DFT results

Q: What does r²SCAN+rVV10 give for a Se vacancy with added O close to the interface between amorphous Al2O3 and the underlying monolayer WSe2 (1.6 Å into the monolayer WSe2 from interface 1) (remark: one site in one model; shallow levels aren't counted; includes a wider rearrangement of the stack)?
A: The stable charge with the Fermi level at the VBM of monolayer WSe2 is 0.00 e and the stable charge with the Fermi level at the CBM of monolayer WSe2 is -2 e.